DFT-PBEsol run on barium fluoride BaF2 [No. 62], in the PbF2 lattice finished: average nearest-neighbor distance = 2.541 Å, ⟨d_NN⟩ (Ba site, 7-fold coordination) = 2.583 Å
DFT (r2SCAN) run on Ti2V2Si3Ge [No. 6], under uniaxial strain of +2.4% in the [100] direction, other dimensions fixed finished: average nearest-neighbor distance = 2.482 Å, shortest center-to-vertex distance in the Ti coordination polyhedron = 2.538 Å, d_max from Ti to its first coordination shell = 2.834 Å
DFT-PBEsol run on CaMgGe2Si2 [No. 160], under uniaxial strain of -4.5% in the [1-100] direction, other dimensions fixed finished: average nearest-neighbor distance = 2.551 Å, shortest center-to-vertex distance in the Ge coordination polyhedron = 2.421 Å, d_max from Ge to its first coordination shell = 2.450 Å
DFT-PBEsol run on zinc indium oxide ZnIn2O4, two-dimensional structure finished: average nearest-neighbor distance = 2.040 Å, thickness d from the bottommost to the topmost atom = 7.194 Å, length of lattice vector a = 3.353 Å, mean first-shell distance at the O site = 2.053 Å
DFT (LDA) run on CoSb6Te2 [No. 189], in the CoAs6Te2 lattice finished: average nearest-neighbor distance = 2.725 Å, mean first-shell distance at the Sb site = 2.637 Å
DFT (LDA) run on ScN [P63/mmc], +1.12% shear strain between [0001] and [1-100] finished: average nearest-neighbor distance = 2.117 Å, shortest center-to-vertex distance in the N coordination polyhedron = 2.117 Å, d_max from N to its first coordination shell = 2.211 Å
DFT (LDA) run on Ge9Sn2Si [No. 8], under uniaxial strain of +1.5% in the [001] direction, other dimensions fixed finished: average nearest-neighbor distance = 2.452 Å, shortest center-to-vertex distance in the Sn coordination polyhedron = 2.584 Å, d_max from Sn to its first coordination shell = 2.616 Å
DFT-PBE run on tantalum niobium carbide Ta2NbC3 [No. 139], strained +4.5% in shear between [100] and [001] finished: average nearest-neighbor distance = 2.222 Å, shortest center-to-vertex distance in the C coordination polyhedron = 2.207 Å, d_max from C to its first coordination shell = 2.270 Å
DFT-PBEsol run on manganese iron iodide MnFeI4, two-dimensional structure (remark: not the ground state) finished: average nearest-neighbor distance = 2.800 Å, thickness d from the bottommost to the topmost atom = 3.260 Å, length of lattice vector a = 3.985 Å, b-axis lattice constant = 6.935 Å, ⟨d_NN⟩ (I site, 3-fold coordination) = 2.816 Å
DFT (r2SCAN) run on ScCd intermetallic [No. 221], in the AuCd lattice finished: average nearest-neighbor distance = 2.903 Å, ⟨d_NN⟩ (Sc site, 8-fold coordination) = 2.903 Å
DFT-PBE run on TaWCSi [R3m], on the lattice of TaNbCSi finished: average nearest-neighbor distance = 2.303 Å, ⟨d_NN⟩ (W site, 3-fold coordination) = 2.132 Å
DFT-PBE run on Pt2GeSi [No. 123], in the Ni2GeSi lattice finished: average nearest-neighbor distance = 2.518 Å, ⟨d_NN⟩ (Pt site, 13-fold coordination) = 2.665 Å
DFT (LDA) run on tetragonal Sr2MgWO6, under uniaxial strain of +1% in the [001] direction, other dimensions fixed finished: average nearest-neighbor distance = 2.058 Å, shortest center-to-vertex distance in the O coordination polyhedron = 1.914 Å, d_max from O to its first coordination shell = 2.064 Å
DFT-PBEsol run on SnGe2S3 [No. 139], in the SnGe2Se3 lattice finished: average nearest-neighbor distance = 2.642 Å, ⟨d_NN⟩ (S site, 6-fold coordination) = 2.853 Å
DFT-PBEsol run on Hf2N2S [No. 194], -4.5% biaxial (0001) strain at constant perpendicular cell length finished: average nearest-neighbor distance = 2.153 Å, shortest center-to-vertex distance in the S coordination polyhedron = 2.678 Å, d_max from S to its first coordination shell = 3.031 Å
DFT (r2SCAN) run on hafnium tungsten nitride HfWN2 [No. 174], +2.25% biaxial (0001) strain at constant perpendicular cell length finished: average nearest-neighbor distance = 2.122 Å, shortest center-to-vertex distance in the W coordination polyhedron = 2.038 Å, d_max from W to its first coordination shell = 2.177 Å